Simulation summary

Calculations on intermetallic Ca3Ir2Zn (space group No. 167) with DFT (r2SCAN) yield a reflectance (450 nm) of 43 %, a reflectance (550 nm) of 46 %, a reflectance (633 nm) of 49 % and a reflectance (650 nm) of 49 %.
Calculations on Cm2Sb (space group No. 139) with r2SCAN+rVV10 yield a reflectance (450 nm) of 42 %, a reflectance (550 nm) of 40 %, a reflectance (633 nm) of 42 % and a reflectance (650 nm) of 43 %.
Calculations on La3Te2S (space group No. 164) with r2SCAN+rVV10 yield a reflectance (450 nm) of 15 %, a reflectance (550 nm) of 19 %, a reflectance (633 nm) of 27 % and a reflectance (650 nm) of 30 %.
With DFT (r2SCAN), we obtain for intermetallic LaScAg2Sn2 (space group No. 156) a reflectance (450 nm) of 46 %, a reflectance (550 nm) of 51 %, a reflectance (633 nm) of 52 % and a reflectance (650 nm) of 53 %.
Calculations on the ruthenium aluminum germanide Ru3Al2Ge (space group No. 65) with DFT (r2SCAN) yield a reflectance (450 nm) of 41 %, a reflectance (550 nm) of 31 %, a reflectance (633 nm) of 23 % and a reflectance (650 nm) of 23 %.
Calculations on the strontium nickel carbide Sr3NiC4 (space group No. 12) with DFT (r2SCAN) yield a reflectance (450 nm) of 29 %, a reflectance (550 nm) of 24 %, a reflectance (633 nm) of 31 % and a reflectance (650 nm) of 32 %.
Calculations on Mg14SiBi (space group No. 38) with DFT (r2SCAN) yield a reflectance (450 nm) of 85 %, a reflectance (550 nm) of 85 %, a reflectance (633 nm) of 85 % and a reflectance (650 nm) of 85 %.
Calculations on La6AuAs5 (space group C2/m) with r2SCAN+rVV10 yield a reflectance (450 nm) of 32 %, a reflectance (550 nm) of 38 %, a reflectance (633 nm) of 41 % and a reflectance (650 nm) of 40 %.
Calculations on LaZrCo (space group P4/nmm) with DFT (r2SCAN) yield a reflectance (450 nm) of 58 %, a reflectance (550 nm) of 51 %, a reflectance (633 nm) of 56 % and a reflectance (650 nm) of 56 %.
Calculations on the barium palladium gold phosphide Ba2PdAuP2 (space group No. 187) with r2SCAN+rVV10 yield a reflectance (450 nm) of 31 %, a reflectance (550 nm) of 41 %, a reflectance (633 nm) of 33 % and a reflectance (650 nm) of 32 %.
Calculations on the barium indium germanide Ba3In2Ge3 (space group No. 63) with DFT (r2SCAN) yield a reflectance (450 nm) of 54 %, a reflectance (550 nm) of 51 %, a reflectance (633 nm) of 49 % and a reflectance (650 nm) of 49 %.
With DFT (r2SCAN), we obtain for intermetallic Sc4MgGa5 (space group No. 123) a reflectance (450 nm) of 58 %, a reflectance (550 nm) of 58 %, a reflectance (633 nm) of 61 % and a reflectance (650 nm) of 61 %.
Calculations on intermetallic Ca3Sn (space group No. 194) with DFT (r2SCAN) yield a reflectance (450 nm) of 47 %, a reflectance (550 nm) of 58 %, a reflectance (633 nm) of 49 % and a reflectance (650 nm) of 48 %.
Calculations on intermetallic Ca2Ag2Zn3 (space group No. 12) with DFT (r2SCAN) yield a reflectance (450 nm) of 69 %, a reflectance (550 nm) of 74 %, a reflectance (633 nm) of 75 % and a reflectance (650 nm) of 75 %.
Calculations on the samarium ruthenium germanide SmRuGe (space group No. 129) with DFT (r2SCAN) yield a reflectance (450 nm) of 45 %, a reflectance (550 nm) of 46 %, a reflectance (633 nm) of 42 % and a reflectance (650 nm) of 42 %.
With DFT (r2SCAN), we obtain for the manganese iron silicide Mn2FeSi (space group No. 216) a reflectance (450 nm) of 49 %, a reflectance (550 nm) of 53 %, a reflectance (633 nm) of 51 % and a reflectance (650 nm) of 50 %.
With DFT (r2SCAN), we obtain for intermetallic SrPd4Sn4 (space group No. 87) a reflectance (450 nm) of 58 %, a reflectance (550 nm) of 62 %, a reflectance (633 nm) of 63 % and a reflectance (650 nm) of 63 %.
With DFT (r2SCAN), we obtain for HfPt4Cu3 (space group I4/mmm) a reflectance (450 nm) of 60 %, a reflectance (550 nm) of 53 %, a reflectance (633 nm) of 53 % and a reflectance (650 nm) of 52 %.
With DFT (r2SCAN), we obtain for the lanthanum silver silicide La3Ag7Si4 (space group No. 12) a reflectance (450 nm) of 50 %, a reflectance (550 nm) of 52 %, a reflectance (633 nm) of 53 % and a reflectance (650 nm) of 53 %.
Calculations on the zirconium copper arsenide Zr2Cu4As5 (space group No. 139) with DFT (r2SCAN) yield a reflectance (450 nm) of 49 %, a reflectance (550 nm) of 53 %, a reflectance (633 nm) of 56 % and a reflectance (650 nm) of 57 %.
Calculations on Fe3Al (space group P2/m) with DFT (r2SCAN) yield a reflectance (450 nm) of 51 %, a reflectance (550 nm) of 55 %, a reflectance (633 nm) of 57 % and a reflectance (650 nm) of 57 %.
Calculations on intermetallic Ag4AuZn3 (space group No. 25) with DFT (r2SCAN) yield a reflectance (450 nm) of 58 %, a reflectance (550 nm) of 79 %, a reflectance (633 nm) of 84 % and a reflectance (650 nm) of 84 %.
Calculations on SrMg2Ir2B (space group P4/mmm) with DFT (r2SCAN) yield a reflectance (450 nm) of 36 %, a reflectance (550 nm) of 31 %, a reflectance (633 nm) of 45 % and a reflectance (650 nm) of 46 %.
With DFT (r2SCAN), we obtain for intermetallic ZnGa6Al12 (space group No. 148) a reflectance (450 nm) of 88 %, a reflectance (550 nm) of 88 %, a reflectance (633 nm) of 87 % and a reflectance (650 nm) of 87 %.
With DFT (r2SCAN), we obtain for the scandium copper silicide ScCu4Si2 (space group No. 136) a reflectance (450 nm) of 43 %, a reflectance (550 nm) of 50 %, a reflectance (633 nm) of 49 % and a reflectance (650 nm) of 50 %.
Calculations on Ca2PdIn (space group R3m) with r2SCAN+rVV10 yield a reflectance (450 nm) of 40 %, a reflectance (550 nm) of 45 %, a reflectance (633 nm) of 54 % and a reflectance (650 nm) of 56 %.
With DFT (r2SCAN), we obtain for Ca4SiP (space group No. 141) a reflectance (450 nm) of 32 %, a reflectance (550 nm) of 27 %, a reflectance (633 nm) of 25 % and a reflectance (650 nm) of 25 %.
Calculations on Pd4Cu3Ga (space group I4/mmm) with DFT (r2SCAN) yield a reflectance (450 nm) of 52 %, a reflectance (550 nm) of 60 %, a reflectance (633 nm) of 64 % and a reflectance (650 nm) of 64 %.
With DFT (r2SCAN), we obtain for intermetallic Y3MgAl8 (space group No. 160) a reflectance (450 nm) of 60 %, a reflectance (550 nm) of 65 %, a reflectance (633 nm) of 63 % and a reflectance (650 nm) of 62 %.
Calculations on KNiAs (space group C2/m) with r2SCAN+rVV10 yield a reflectance (450 nm) of 28 %, a reflectance (550 nm) of 39 %, a reflectance (633 nm) of 38 % and a reflectance (650 nm) of 38 %.
Calculations on YScCuAl (space group F-43m) with DFT (r2SCAN) yield a reflectance (450 nm) of 40 %, a reflectance (550 nm) of 46 %, a reflectance (633 nm) of 51 % and a reflectance (650 nm) of 51 %.
With DFT (r2SCAN), we obtain for intermetallic V3Fe3Al2 (space group No. 160) a reflectance (450 nm) of 64 %, a reflectance (550 nm) of 63 %, a reflectance (633 nm) of 62 % and a reflectance (650 nm) of 62 %.